Calculations on orthorhombic Fe₂Ba₃B₄C₄AsP (#41) with r2SCAN meta-GGA yield an elastic shear modulus of 70 GPa and a Young's modulus E of 170 GPa. Calculations on tetragonal CoTiSc₂C₃ (#123) with DFT (PBEsol) yield a bulk modulus B of 180 GPa. Calculations on tetragonal TiFeLaSrSiN₃ (#129) (double counting: fixed, bands: pbesol, kelvin: 300) with PBEsol+DMFT at 300 K with a fixed double counting, paramagnetic yield an Eg (DMFT, paramagnetic) of 0.0 eV, a mass renormalisation factor within DMFT of 3.11, a Sommerfeld constant per formula unit calculated within DMFT of 17.8 mJ/(mol K²), a largest PM-state long-lived site magnetic moment along one axis calculated with DMFT of 0.94 Bohr magnetons and a largest unscreened (instantaneous) local moment along one axis within DMFT of 1.99 Bohr magnetons. Calculations on LaY3H6 (R-3m) with r2SCANh yield a net spin moment of 0.0 Bohr magnetons per atom. With r2SCAN+U, we obtain for tetragonal copper molybdate (#109) a largest atomic magnetic moment of 0.74 Bohr magnetons, a spontaneous magnetization of 0.00 T and a magnetic energy difference ΔE = E_other − EFM (lowest-energy other order) of -3 meV per magnetic atom. With r2SCAN meta-GGA, we obtain for the (110) surface of cubic AlMnRu₂ (#225) a WF of 4.6 eV. Calculations on ZnTe (P6422) with HSE06+D3 yield a computed smallest valence-to-conduction band separation at the same k-point of 1.60 eV, a ρ of 6.48 g cm⁻³ and an E_compound − E_competing phases of 115 meV per atom. When ZnTe (F-43m) is measured, the density is 5.65 g/cm³. When ZnTe (cubic, F-43m) is measured, the band gap is 2.26 eV (300 K). Calculations on Ta2S5 (C2/m) with r2SCAN+rVV10 yield a cell volume per atom of 22 Å³ per atom. With r2SCAN meta-GGA, we obtain for hexagonal RuVAs (#189) a ρ of 8.59 g cm⁻³, an E_compound − E_competing phases of 30 meV per atom, a cohesive energy of the solid of 5.05 eV/atom and a DOS at EF of 0.55 per eV per atom. Calculations on monoclinic Pt₂MnAsF₃ (#7) with r2SCAN+rVV10 yield a cell volume per atom of 15 Å³ per atom. With r2SCAN+U+rVV10, we obtain for NiZrSnO6 (P21212) a cell volume per atom of 11 Å³ per atom. Calculations on trigonal La₃O₄ (#162) with r2SCAN meta-GGA yield a cell volume per atom of 18 Å³ per atom. With DFT (PBEsol), we obtain for tetragonal Pd₇CoAs₂ (#139) a largest atomic magnetic moment of 2.20 Bohr magnetons, a spontaneous magnetization of 0.00 T, a Fermi-level spin polarization magnitude of 0.00 % and a magnetic energy difference ΔE = E_other − EFM (lowest-energy other order) of -16 meV per magnetic atom. With r2SCAN meta-GGA, we obtain for In4WO5 (I4) a cell volume per atom of 17 Å³ per atom. Calculations on monoclinic In₂SiS₅ (#14) with r2SCAN+rVV10 yield a ρ of 3.63 g cm⁻³, an E_compound − E_competing phases of 66 meV per atom and a cohesive energy of the solid of 3.89 eV/atom. With r2SCAN+rVV10, we obtain for monoclinic Fe₃Sb₂ (#12) a ρ of 7.17 g cm⁻³, an E_compound − E_competing phases of 58 meV per atom, a cohesive energy of the solid of 4.02 eV/atom and a DOS at EF of 0.51 per eV per atom. With r2SCAN meta-GGA, we obtain for tetragonal Be₁₈Ni₂TiScSi₄ (#140) a cell volume per atom of 10 Å³ per atom. Calculations on tetragonal AlHgSiSb₃ (#129) with r2SCAN+rVV10 yield a formation energy per atom of 0.2 eV/atom. Calculations on monoclinic MoCaO₃ (#11) with r2SCAN+rVV10 yield a largest atomic magnetic moment of 0.77 Bohr magnetons, a spontaneous magnetization of 0.00 T and a magnetic energy difference ΔE = E_other − EFM (lowest-energy other order) of -106 meV per magnetic atom. With r2SCAN+rVV10, we obtain for monoclinic WTaAlO₇ (#14) a formation energy per atom of -2.9 eV/atom. Calculations on monoclinic RhAg₂SiSe₅ (#11) with r2SCAN+rVV10 yield a cell volume per atom of 23 Å³ per atom. Calculations on tetragonal ZrCuLaN₂ (#123) with r2SCAN meta-GGA yield a formation energy per atom of -1.1 eV/atom. Calculations on orthorhombic Sn₃AlAg₂Ge₃ (#51) with r2SCAN meta-GGA yield a formation energy per atom of 0.0 eV/atom. With r2SCAN meta-GGA, we obtain for monoclinic Ge₂MoN₄ (#11) a largest atomic magnetic moment of 0.69 Bohr magnetons, a spontaneous magnetization of 0.00 T and a magnetic energy difference ΔE = E_other − EFM (lowest-energy other order) of -68 meV per magnetic atom. With r2SCAN meta-GGA, we obtain for B2O3 (Fdd2) a ρ of 1.57 g cm⁻³, an E_compound − E_competing phases of 27 meV per atom and a cohesive energy of the solid of 6.70 eV/atom. In experiments on B2O3 (amorphous), the density is 1.81 g/cm³ (298 K). In experiments on B2O3 (phase not stated), the cohesive energy is 754.43 kcal/mol (single crystal, atomization enthalpy at 298.15 K). With r2SCAN meta-GGA, we obtain for NaAgCuAuS2 (P4/nmm) a ρ of 6.64 g cm⁻³, an E_compound − E_competing phases of 146 meV per atom, a cohesive energy of the solid of 3.22 eV/atom and a DOS at EF of 0.51 per eV per atom. With r2SCAN+rVV10, we obtain for ScSb3S6 (C2/m) a computed E_gap of 1.4 eV. Calculations on TlFeO3 (R3c) with r2SCAN+U yield a largest atomic magnetic moment of 3.95 Bohr magnetons, a spontaneous magnetization of 0.00 T and a magnetic energy difference ΔE = E_other − EFM (lowest-energy other order) of -188 meV per magnetic atom. Calculations on LaMnAlO4 (I4mm) with r2SCAN+U yield a formation energy per atom of -3.0 eV/atom. Calculations on tetragonal AgZn₂P₂O₈ (#108) with r2SCAN meta-GGA yield an elastic shear modulus of 25 GPa and a Young's modulus E of 68 GPa. With r2SCAN+rVV10, we obtain for tetragonal CdHgSi₂P₄ (#82) a formation energy per atom of -0.2 eV/atom. With r2SCAN meta-GGA, we obtain for triclinic CuBa₂Te₃ (#1) a cell volume per atom of 37 Å³ per atom.